Simulation summary

compound	symmetry	case	method	remark	result
half-Heusler TaPtGa	-	V(Ta) center	r²SCAN with HSE06 band edges	-	number of unpaired electrons in the 0 charge state 1; number of unpaired electrons in the -1 charge state 2; number of unpaired electrons in the -2 charge state 3; number of unpaired electrons in the -3 charge state 2
MgCd3O4	P-43m	interstitial Mg, in the growth that favours it most	r²SCAN with HSE06 band edges	further charges may be stable	defect formation energy of the +2 charge state for EF at the valence band edge -2.33 eV; defect formation energy of the +1 charge state for EF at the valence band edge -0.62 eV; defect formation energy of the 0 charge state for EF at the valence band edge 1.18 eV
CuIn3P2Te2	P-4m2	neodymium at the indium position, site 2f at 0.5 0.5 0.26, in the growth that favours it most	r²SCAN+rVV10 with HSE06 band edges	-	formation energy with the Fermi level at midgap 1.77 eV
wurtzite-stannite Cu2ZnGeS4	Pmn21	N on S's site, site 2a at 0 0.68 0.36, in the growth that favours it most	r²SCAN with HSE06 band edges	further charges may be stable	defect formation energy of the 0 charge state for EF at the valence band edge 2.60 eV; defect formation energy of the -1 charge state for EF at the valence band edge 3.13 eV
ditungsten boride	I4/mcm	(110) facet, W termination above 2 B	r²SCAN	-	work function Φ 3.68 eV
palladium	-	Ga in dilute solid solution	r²SCAN	it replaces Pd	heat of solution with respect to the pure elemental solute -1.98 eV; heat of solution ΔH_sol at the solubility limit 0.13 eV; volume change ΔV -1.8 Å³ per solute atom
B1 hafnium mononitride	-	(100) facet, HfN termination above HfN	r²SCAN	-	γ_surf 1.67 J m-2
Zr₅Sn₂C₃	R3̄m	(011̄2) facet, Sn termination above Zr, Zr, C and ZrC	r²SCAN	-	work function Φ 3.68 eV
Sr2PO3N	Pnma	N vacancy	DD-RSH-CAM	-	charge-state transition level (2+/+) referenced to the VBM 1.38 eV; charge-state transition level (2+/+) under the CBM 5.30 eV
PrSn2	Cmmm	(001) surface, ending in 3 Sn over Pr2Sn	r²SCAN	-	work function Φ 4.72 eV
rhombohedral perovskite lanthanum aluminum oxide	-	N(O)–Sr(La) pair	HSE	N_O–Sr_La(+5) may not be converged	pair binding energy for (N(O)–Sr(La))••••• formed from N(O)•••• + Sr(La)• (energy released on pairing) 1.26 eV
As₂Te₂S	R3̄m	(101̄7) facet, Te termination above As	r²SCAN+rVV10	-	outward relaxation of surface Te atoms relative to the slab center 0.21 angstrom
La₃YO₆	R3̄	V(O) center, 18f site at (0.03, 0.21, 0.41)	r²SCAN with HSE06 band edges	further charges may be stable	PL FWHM (300 K, hole capture, initial charge +1) 0.52 eV
Cu₂ScInO₄	P3̄m1	V(In) center	r²SCAN with HSE06 band edges	further charges may be stable	charge-state transition level (2-/3-) referenced to the VBM 1.14 eV; charge-state transition level (2-/3-) under the CBM 0.97 eV
BaRh2Si2	P21/c	(100) surface, ending in Si over Rh	r²SCAN	-	γ_surf 1.26 J m-2
K₆Na₃AlSb₄	P6₃/mmc	(101̄0) facet, 4 K termination above 2 Na and, on the other side, Na termination above Al	r²SCAN+rVV10	-	mean surface energy γ 0.46 J m-2; ESS − EV (filled surface states) 0.16 eV; E_CBM − ESS (lowest unoccupied surface state) 0.33 eV; average of the principal surface stresses (mean of both faces, tension positive) 0.1 N/m
La₂Pt₃Ge	Pmm2	(001) facet, Pt termination above Ge and, on the other side, La termination above Pt	r²SCAN	-	mean surface energy γ 1.36 J m-2; average of the principal surface stresses (mean of both faces, tension positive) 0.1 N/m
cassiterite (stannic oxide)	-	F(O) center	HSE	-	total magnetization for charge state q = +1 0 μB
SbSiTe₃	R3̄	As(Te) center	r²SCAN+rVV10 with HSE06 band edges	-	charge-state transition level (0/-) referenced to the VBM 0.01 eV; charge-state transition level (0/-) under the CBM 0.91 eV
4H-silicon carbide	-	V(C)–Hᵢ pair	r²SCAN	-	charge-state transition level (3+/+) referenced to the VBM 0.40 eV; charge-state transition level (+/0) referenced to the VBM 1.53 eV; charge-state transition level (0/-) referenced to the VBM 2.22 eV
Ruddlesden-Popper strontium orthotitanate	-	(001) facet, O termination above Sr	r²SCAN	-	γ_surf 0.76 J m-2
theta-copper dialuminide	-	(110) facet, Al termination above 2 Cu	r²SCAN	-	work function Φ 4.38 eV
palmierite-type strontium orthophosphate	-	Hᵢ center, at the chemical potential limit most favorable to the defect	r²SCAN with HSE06 band edges	-	formation energy with the Fermi level at midgap 1.69 eV
Ba2LaNbO6	C2/m	-	r²SCAN	-	energy above the convex hull 0.0 meV atom⁻¹; cohesive energy 6.44 eV atom⁻¹; crystallographic density Dx 6.18 g/cm3